First-principles data

According to SevenNet-l3i5 (machine-learned potential), rhombohedral Pt2NiAl3 (No. 160) has a formation enthalpy of -0.65 eV/atom.
At the vdW-DF-C09 level, Zn4S2SeTe (I-42m) shows a formation enthalpy of -0.63 eV/atom.
At the DFT-HSE06 level, monoclinic FrRbS4 (No. 12) (remark: doubtful: it includes the strain energy of another functional's geometry) shows a formation enthalpy of -0.50 eV/atom.
At the DFT (LDA) level, tetragonal Ca2Sn2GeP (No. 99) (remark: doubtful: it includes the strain energy of another functional's geometry) shows a formation enthalpy of -0.55 eV/atom.
At the r²SCAN+D3(BJ) level, monoclinic Sc2O2IBr (No. 12) shows a formation enthalpy of -3.04 eV/atom.
According to DFT-PBEsol, monoclinic Hf2Pt2ZnHg (No. 12) has a formation enthalpy of -0.76 eV/atom.
According to DFT-PBEsol, tetragonal KCuH2 (No. 122) has a formation enthalpy of -0.13 eV/atom.
At the DFT-PBEsol level, rhombohedral Zn4SSe2Te (No. 160) shows a formation enthalpy of -0.37 eV/atom.
At the DFT-HSE06 level, rhombohedral ZnSc2O (No. 160) (remark: doubtful: it includes the strain energy of another functional's geometry) shows a formation enthalpy of -1.54 eV/atom.
According to r²SCAN+rVV10, rhombohedral CdNiC2O6 (No. 148) has a formation enthalpy of -1.51 eV/atom.
According to MS2, RuIrNi2Al4 (Pmm2) has a formation enthalpy of -0.75 eV/atom.
At the DFT-PBEsol level, orthorhombic Pb3ZnS4 (No. 38) shows a formation enthalpy of -0.47 eV/atom.
At the PET-MAD-S 1.6 (machine-learned potential) level, Pt2PdB (Imma) shows a formation enthalpy of -0.21 eV/atom.
At the MACE-MPA-0 (machine-learned potential) level, rhombohedral InGeTe (No. 166) (remark: doubtful: it includes the strain energy of another functional's geometry) shows a formation enthalpy of -0.19 eV/atom.
At the N12 level, tetragonal TaPt2Ni (No. 119) shows a formation enthalpy of -0.60 eV/atom.
According to DFT-HSE06, monoclinic MgCu2GeSe3Te (No. 8) has a formation enthalpy of -0.56 eV/atom.
According to PET-OMat-S (machine-learned potential), rhombohedral MgGeSe2 (No. 166) has a formation enthalpy of -0.69 eV/atom.
According to DFT-PBEsol, orthorhombic Ba2SrMgS4 (No. 65) has a formation enthalpy of -1.83 eV/atom.
According to DFT-r2SCAN, trigonal Mg6IrRh2 (No. 164) has a formation enthalpy of -0.34 eV/atom.
At the DFT (LDA) level, trigonal MoTaNbC3 (No. 164) shows a formation enthalpy of -0.43 eV/atom.
According to DFT-r2SCAN, tetragonal Pt2Cu2InSn (No. 107) has a formation enthalpy of -0.34 eV/atom.
According to DFT-HSE06, trigonal Ti4V2CN (No. 164) has a formation enthalpy of -0.63 eV/atom.
At the DFT-r2SCAN level, monoclinic CsAgCdO2 (No. 12) shows a formation enthalpy of -0.92 eV/atom.
At the DFT-PBEsol level, tetragonal ZrTiAg (No. 123) shows a formation enthalpy of -0.08 eV/atom.